Computed values

* gas-phase reaction Nb(CH3)3Cl2 → Nb(CH3)2Cl2 + CH3: ωB97M-V//PBE0-D3(BJ) (remark: not checked against measurements) ΔH_298K of reaction 188.7 kJ/mol
* GaN, Ni in an interstitial position, charge +2, spin 1, about C3v symmetry, nucleus: Ga with 4 N at 1.91 to 2.01 Å and 1 Ni at 2.63 Å, 2.63 Å from the atom with the most spin, mean of 3 alike: HSE06 hybrid DFT (remark: the isotropic part lacks core polarization) isotropic hf interaction constant a of ⁶⁹Ga -4.98 MHz, ⁶⁹Ga anisotropic hyperfine parameter b (A∥ = a + 2b) 0.82 MHz
* NiCl adsorbed on Ni(111): RPBE//rev-vdW-DF2 (remark: the same calculation in rev-vdW-DF2 missed its lab check) formation energy relative to Ni(s), HCl(g) and H2(g) 0.09 eV
* gas-phase dissociation SnMe(NH2)3⁺ → SnMe(NH2)2 + NH2⁺: ωB97M-V//ωB97X-D3(BJ) (remark: not checked against measurements) ΔE of dissociation at 0 K 6.04 eV